Calculations on the rhodium monovacancy on the mixed aluminum–rhodium termination of CsCl-type RhAl(211) (ideal cut) with RPBE + transition-state theory with r²SCAN vibrations (remark: the same calculation in r2SCAN missed its lab check on pure metals' adatoms; this ideal face wouldn't be stable in equilibrium) yield a log10 of the defect's own diffusion coefficient in cm²/s at 300 °C (along [01-1]) of -20.7.
Calculations on the reaction OH(surface) + 1/2 Cl2(g) → Cl(surface) + 1/2 O2(g) + 1/2 H2(g) on hydroxylated monoclinic ZrO2(-111), with 4.5 bridging OH per nm², after replacing 3.0 OH per nm² by Cl (1.33 nm² cell) with HSE06//r²SCAN+rVV10 (remark: not checked against measurements) yield a mean reaction energy (from zero up to this coverage) of 1.15 eV.
With r2SCAN, we obtain for an O atom (neighbours Ga at 1.80 Å (which has 4 O), Ga at 1.90 Å (5 O), In at 2.04 Å (5 O); 3.96 Å from the defect) at interstitial H (charge -1; as H on metal; nearest metals Ga at 1.7 Å, In at 1.7 Å, Ga at 2.6 Å, In at 2.9 Å and In at 3.4 Å) in a-InGaO (In:Ga = 3:1) (remark: not checked against measurements; a learned potential made the glass; usually not the lowest form at this charge; includes a lasting rearrangement of the glass; without the cell's charged background, about 0.2 eV higher per unit of positive charge; with the core hole its sign may differ) an initial-state O 1s binding-energy shift (relative to its element's mean in the defect-free film) of -0.34 eV and an initial-state O 1s binding-energy shift (relative to the same atom without the defect) of -0.70 eV.
With r²SCAN on r²SCAN+rVV10 geometries, we obtain for reacted GeCl4 (split into Cl2Ge (on Si) and 2 × Cl (on Si)) on bare Si(100), with buckled dimers (p(2×2)) (coverage 0.85 per nm²) (remark: other products may be lower) a shift of the vacuum level by the adsorbate (relative to the adsorbate-free surface) of -0.17 eV.
Calculations on F-precovered Mo(110) (3.6 F per nm²) with adsorbed MoF (1.12 nm² cell) with rev-vdW-DF2 yield a net Bader charge on the adsorbate of -0.12 e, a work function change on adsorption of 0.62 eV and a highest harmonic wavenumber of the adsorbate of 615 cm-1.
With r²SCAN+rVV10, we obtain for the ligand transfer F* + Si(CH3)3(NMe2) → NMe2* + SiF(CH3)3, which hands NMe2 to a top In atom (originally bonded to 3 O and 3 F) on F-terminated bixbyite In₂O₃(111) (3.4 F nm⁻²) (1.78 nm² cell) (remark: the product has a lower form) a zero-point correction to the reaction energy (from the separated reactants to the separated products) of 0.00 eV.
Calculations on gaseous CrCp (name: (cyclopentadienyl)chromium) with CCSD(T)//ωB97X-D3(BJ) yield a vertical ionization energy of 6.42 eV and an adiabatic ionization energy of 6.22 eV.
Calculations on CoSi₂ (cobalt disilicide) (No. 225) (fluorite-type structure, in compression along [100], other stresses relaxed) with r2SCAN (remark: past the first instability in r2SCAN) yield a strain energy (at 14% compressive strain) of 203.9 meV/atom, a strain energy (at 16% compressive strain) of 292.5 meV/atom, a strain energy (at 18% compressive strain) of 406.8 meV/atom, a strain energy (at 20% compressive strain) of 552.1 meV/atom, a strain energy (at 22% compressive strain) of 734.0 meV/atom and a strain energy (at 24% compressive strain) of 958.3 meV/atom.
Calculations on a Ga atom (bonded to 4 O; 3.85 Å from the defect) at an O vacancy (charge +2; the missing O was bonded to 2 In and 1 Ga; nearest metals In at 2.1 Å, In at 2.3 Å, Ga at 2.7 Å, Ga at 3.3 Å and Ga at 3.9 Å) in low-density a-InGaZnO₄ (ρ = 4.75 g/cm³) with HSE06 on r²SCAN geometries (remark: such values missed their lab check; a learned potential made the glass) yield a quadrupole coupling C_Q of ⁷¹Ga of -28.4 MHz.
With RPBE//rev-vdW-DF2, we obtain for the dissociation of adsorbed HfHN into adsorbed HfN and H on Hf/N-terminated HfN(100) (remark: the program warned about an electronic state) an activation barrier from the adsorbed reactant of 0.81 eV.
Calculations on gaseous Hf(NH2)(NMe2)2⁻ (singlet, anion of: amidobis(dimethylamido)hafnium) with ωB97X-D3(BJ) yield a Hirshfeld charge on the Hf atom of 0.14 e, a Hirshfeld charge on the amido ligand of -0.36 e and a Hirshfeld charge on each dimethylamido ligand of -0.39 e.
Calculations on the vacancy-mediated jump of one Ga solute atom into an adjacent vacant Ta site in Ta (tantalum) (No. 229) (2.86 Å jump with fractional vector 0.5, 0.5, 0.5) with RPBE + a wind-force scattering model (remark: the same calculation in r2SCAN missed its lab check; its sign is often wrong in transition metals) yield an electron-wind coefficient K, the wind's effective charge times the resistivity (negative if pushed along the electron flow) (current along the jump) of 85 μΩ cm.
With PBEsol, we obtain for a single Mo atom adsorbed on Ir(110) a distance to the nearest Ir atom (at its lowest site) of 2.49 Å, a height above the clean surface's outermost atom (at its lowest site) of 1.24 Å, a Bader charge (at its lowest site) of 0.79 e and a magnitude of its Hirshfeld spin moment (at its lowest site) of 0.00 μB.
With r2SCAN, we obtain for W on Pb's site in tetragonal PbTiO3 (P4mm) a distance from the W atom to its nearest neighbour, O (charge +4) of 1.95 Å, a displacement of the W atom from the lattice site (charge +4) of 0.44 Å, a distance from the W atom to its nearest neighbour, O (charge +3) of 2.07 Å, a displacement of the W atom from the lattice site (charge +3) of 0.25 Å, a distance from the W atom to its nearest neighbour, O (charge +2) of 1.98 Å and a displacement of the W atom from the lattice site (charge +2) of 0.57 Å.
Calculations on W-site-doped 2H-WS₂ (P63/mmc) with an atomic ratio Nb/(W + Nb) of 2% (3.7×10²⁰ cm⁻³) (bulk layered crystal, periodic array of neutral dopants, at the undoped r2SCAN+rVV10 lattice, no spin-orbit coupling) with LAK on r²SCAN+rVV10 geometries (remark: not checked against measurements) yield a Fermi level below the valence band edge of 0.258 eV and a Fermi level below the conduction band edge of 1.422 eV.
With PBE0-D3(BJ)//ωB97X-D3(BJ), we obtain for the gas-phase dissociative electron attachment e⁻ + SnH3(SMe) → SnH2(SMe)⁻ + H (remark: not checked against measurements) a thermochemical threshold energy at 0 K of 0.78 eV.
Calculations on the reaction Mo(C₆H₆)(CO)₃(g) + e⁻ → Mo(CO)₃(g) + C₆H₆⁺(g) + 2e⁻ with r²SCAN-D4//ωB97X-D3(BJ) (remark: not checked against measurements) yield a thermochemical threshold energy at 0 K of 11.51 eV.
With HSEsol, we obtain for the point defect Cu_{Sn} in cassiterite (tin dioxide) (in its lowest form at each charge) (remark: the supercell may bias an open shell's anisotropy; not checked against measurements) a lowest principal value of the elastic dipole (positive if it expands the crystal) (charge -1, Fermi level at the valence band top) of -9.0 eV, a middle principal value of the elastic dipole (positive if it expands the crystal) (charge -1, Fermi level at the valence band top) of -6.3 eV and a highest principal value of the elastic dipole (positive if it expands the crystal) (charge -1, Fermi level at the valence band top) of -5.5 eV.
With rev-vdW-DF2//r²SCAN+rVV10, we obtain for acetic acid adsorbed on clean tungsten (110) surface (1.13 nm² cell) (remark: this method missed its lab check on desorption; the adsorbed molecule has a nearly broken bond) a molecular adsorption energy (negative if bound) of -1.82 eV.
With r²SCAN-D4/SMD//B3LYP-D4, we obtain for the aqueous cleavage of the Si-F bond of Si(SiH3)3-F (a cluster model of silicon after a halogen's etch) by water (helped by NH4⁺) (3 further explicit waters, etchant at 1 mol/L, direct path with no adduct) (remark: this method missed its lab check) a Gibbs energy barrier at 25 °C (largest rise from the reactants or any minimum reached first) of 73.7 kJ/mol and a log10 of the Eyring rate per bond in s⁻¹ (25 °C, 1 mol/L of etchant) of -0.1.
Calculations on O-site vacancy in 1:5 Ga:Zn amorphous oxide (cation atomic ratio) (mean over samples) with HSE06 (relaxed in HSE06) (remark: a learned potential made the glass; not checked against measurements) yield a long-range migration barrier from the deepest site (charge +2) of 1.52 eV.
With transition-state theory on PBE0-D3(BJ) with Lindemann falloff, we obtain for the gas-phase reaction BH2N(CH3)2 → BN(CH3)2 + H2 (remark: the same calculation in ωB97M-V missed its lab check on main-group rates) a log10 of the rate constant in s⁻¹ (300 °C, in 100 Pa of N2) of -20.3.
With r²SCAN+rVV10, we obtain for AlN(10-10), with one F on each top Al and one H on each top N, after adsorbing 4.3 HF per nm² (0.93 nm² cell) (remark: a rebuilt layer, which a real surface needn't reach; from a provisional projection) a mean ICOHP of the intact back bonds to N before the modification (surface Al bonded to 1 F of the added atoms) of -5.63 eV and a mean ICOHP of the intact back bonds to N after the modification (surface Al bonded to 1 F of the added atoms) of -5.90 eV.
With harmonic transition-state theory on r²SCAN+rVV10//rev-vdW-DF2, we obtain for the reaction Al(C2H5)3* → Al(C2H5)2* + C2H5* on Al/Ni-terminated NiAl(110) precovered with 2.1 CH2CHCH2 per nm² (0.94 nm² cell) (remark: the same calculation in rev-vdW-DF2 missed its lab check on clean surfaces' barriers; only an estimate, as no saddle converged; may be too fast, as any rise to the separated fragments isn't counted) a log10 of the forward rate constant in s⁻¹ (200 °C) of 8.8, a log10 of the forward rate constant in s⁻¹ (300 °C) of 9.3, a log10 of the forward rate constant in s⁻¹ (400 °C) of 9.6 and a log10 of the reaction probability per collision from the gas (300 °C, if the layer doesn't block it) of -0.1.